Simulation summary

We ran HSE06 on r2SCAN geometries on an O atom (bonded to 2 In, 1 Ga and 1 Zn; 3.63 Å from the defect) at an O vacancy holding one H (charge -1; as H on metal; the missing O was bonded to 1 In, 1 Ga and 1 Zn; nearest metals In at 1.5 Å, Ga at 1.7 Å, Zn at 1.9 Å, Zn at 3.4 Å and Zn at 3.4 Å) in low-density amorphous structure of InGaZnO4 at 5.24 grams per cubic centimetre (remark: such values missed their lab check; a learned potential made the glass; metals trap two of the electrons, and in HSE06 such forms are almost never as stable as charge +1) and found that its oxygen-17 quadrupolar coupling C_Q is 2.89 MHz.